We ran r2SCAN+U on Zn<sub>2</sub>VO(PO<sub>4</sub>)<sub>2</sub> [#108] and found that its crystal density is 3.58 g/cm3 and its E<sub>hull</sub> (compound itself excluded from the hull) is 5 meV/atom.
When LiSrF<sub>3</sub> [#221] is calculated with DFT (r2SCAN), the crystal density is 4.53 g/cm3 and the cohesion energy is 4.97 eV per atom.
When TlMnRhSe<sub>3</sub> [#160] is calculated with DFT (r2SCAN), the crystal density is 7.08 g/cm3, the E<sub>hull</sub> (compound itself excluded from the hull) is 41 meV/atom and the cohesion energy is 3.67 eV per atom.
When Mn<sub>3</sub>RhSi [#4] is calculated with DFT (PBE), the crystal density is 7.59 g/cm3, the E<sub>hull</sub> (compound itself excluded from the hull) is 83 meV/atom, the cohesion energy is 4.67 eV per atom and the total DOS at the Fermi energy is 0.79 per eV per atom.
We ran r2SCAN+D4 on PCl3 [Pnma] and found that its crystal density is 2.00 g/cm3 and its E<sub>hull</sub> (compound itself excluded from the hull) is -97 meV/atom.
We ran DFT (r2SCAN) on Li3Ca4Zn5 [Pm] and found that its crystal density is 3.13 g/cm3, its cohesion energy is 1.89 eV per atom and its total DOS at the Fermi energy is 0.541 per eV per atom.
We ran DFT (r2SCAN) on KSmAu<sub>4</sub> [#216] and found that its crystal density is 12.42 g/cm3, its E<sub>hull</sub> (compound itself excluded from the hull) is 241 meV/atom and its total DOS at the Fermi energy is 0.76 per eV per atom.
We ran DFT (PBE) on LiBH4 [Cmc21] and found that its crystal density is 0.69 g/cm3, its E<sub>hull</sub> (compound itself excluded from the hull) is 19 meV/atom and its cohesion energy is 3.14 eV per atom. In experiments on LiBH4 (Pnma), the density is 0.666 g/cm³.
When ZnSnBr4 [P-421c] is calculated with r2SCAN+rVV10, the crystal density is 4.88 g/cm3, the E<sub>hull</sub> (compound itself excluded from the hull) is 68 meV/atom and the cohesion energy is 2.70 eV per atom.
We ran DFT (PBE) on KGdTe<sub>4</sub> [#125] and found that its crystal density is 5.54 g/cm3, its E<sub>hull</sub> (compound itself excluded from the hull) is -1 meV/atom and its cohesion energy is 3.32 eV per atom.
We ran DFT (r2SCAN) on BaCdH4 [I41/a] and found that its crystal density is 4.38 g/cm3, its E<sub>hull</sub> (compound itself excluded from the hull) is 21 meV/atom and its cohesion energy is 2.38 eV per atom.
When KMn<sub>3</sub>CuP<sub>3</sub> [#59] is calculated with DFT (r2SCAN), the crystal density is 3.99 g/cm3, the E<sub>hull</sub> (compound itself excluded from the hull) is 95 meV/atom, the cohesion energy is 3.54 eV per atom and the total DOS at the Fermi energy is 0.26 per eV per atom.
When β-HfNCl is calculated with DFT (PBE), the crystal density is 6.55 g/cm3, the E<sub>hull</sub> (compound itself excluded from the hull) is -142 meV/atom and the cohesion energy is 6.21 eV per atom.
We ran r2SCAN+rVV10 on RbNaBe2O3 [Pna21] and found that its crystal density is 3.09 g/cm3, its E<sub>hull</sub> (compound itself excluded from the hull) is 24 meV/atom and its cohesion energy is 4.93 eV per atom.
We ran DFT (r2SCAN) on Hf<sub>5</sub>Bi<sub>3</sub>N [#193] and found that its crystal density is 13.91 g/cm3, its E<sub>hull</sub> (compound itself excluded from the hull) is 179 meV/atom, its cohesion energy is 5.27 eV per atom and its total DOS at the Fermi energy is 0.66 per eV per atom.
We ran DFT (r2SCAN) on Cs3ScF6 [R-3c] and found that its crystal density is 3.94 g/cm3, its E<sub>hull</sub> (compound itself excluded from the hull) is 9 meV/atom and its cohesion energy is 4.67 eV per atom.
When PtGa [#198] is calculated with DFT (r2SCAN), the crystal density is 14.77 g/cm3, the cohesion energy is 4.94 eV per atom and the total DOS at the Fermi energy is 0.21 per eV per atom.
When GdZrAs [I4/mmm] is calculated with DFT (r2SCAN), the crystal density is 7.91 g/cm3, the E<sub>hull</sub> (compound itself excluded from the hull) is 36 meV/atom, the cohesion energy is 5.32 eV per atom and the total DOS at the Fermi energy is 0.55 per eV per atom.
We ran DFT (r2SCAN) on AgNiF<sub>3</sub> [#167] and found that its crystal density is 6.16 g/cm3, its E<sub>hull</sub> (compound itself excluded from the hull) is -8 meV/atom and its cohesion energy is 3.86 eV per atom.
We ran DFT-LDA on RhPb<sub>3</sub> [#121] and found that its crystal density is 13.00 g/cm3 and its total DOS at the Fermi energy is 0.65 per eV per atom.
We ran DFT (r2SCAN) on NaZnAl<sub>3</sub>As<sub>4</sub> [#215] and found that its crystal density is 3.91 g/cm3, its E<sub>hull</sub> (compound itself excluded from the hull) is 156 meV/atom and its cohesion energy is 3.20 eV per atom.
When antifluorite Rb<sub>2</sub>O is calculated with DFT (r2SCAN), the crystal density is 4.04 g/cm3, the E<sub>hull</sub> (compound itself excluded from the hull) is -142 meV/atom and the cohesion energy is 2.50 eV per atom. When it is measured, the density is 4 g/cm³ (cubic, 298 K) and the cohesive energy is 177.8 kcal/mol (atomization energy per formula unit).
We ran DFT (r2SCAN) on NiBeB [#62] and found that its crystal density is 5.63 g/cm3, its cohesion energy is 5.03 eV per atom and its total DOS at the Fermi energy is 0.39 per eV per atom.
When Cr2VMoO8 [P1] is calculated with r2SCAN+U, the crystal density is 4.43 g/cm3 and the E<sub>hull</sub> (compound itself excluded from the hull) is 59 meV/atom.